DFT results

SnB12H12 [C2/c]
functional: DFT-r2SCAN
effective mass of electrons: 1.40 m_0

calcium tantalum oxide (Ca3Ta2O8) [No. 15]
functional: DFT-r2SCAN
effective mass of electrons: 5.40 m_0

TiP2O7 [C2/c]
functional: DFT-r2SCAN
effective mass of electrons: 4.60 m_0

Sr10N5BrCl4 [No. 166]
functional: DFT-r2SCAN
effective mass of electrons: 0.63 m_0

RbScGeBr6 [No. 149]
functional: r²SCAN+rVV10
effective mass of electrons: 38.00 m_0

sodium bismuth zinc fluoride (NaBiZn2F8) [No. 65]
functional: DFT-r2SCAN
effective mass of electrons: 0.89 m_0

lead titanium oxide (Pb5Ti5O14) [No. 1]
functional: r²SCAN+U
effective mass of electrons: 2.20 m_0

CuCo3(PO4)4 [No. 6]
functional: r²SCAN+U
effective mass of electrons: 1.60 m_0

strontium aluminum zirconium oxide (Sr3Al2ZrO8) [No. 164]
functional: DFT-r2SCAN
effective mass of electrons: 0.61 m_0

cesium sodium vanadium chloride (CsNaV2Cl8) [No. 148]
functional: r²SCAN+U+rVV10
effective mass of electrons: 12.00 m_0

LaBO3 [No. 40]
functional: DFT-r2SCAN
effective mass of electrons: 1.30 m_0

copper indium gallium selenide (Cu2InGaSe4) [No. 121]
functional: DFT-r2SCAN
effective mass of electrons: 0.05 m_0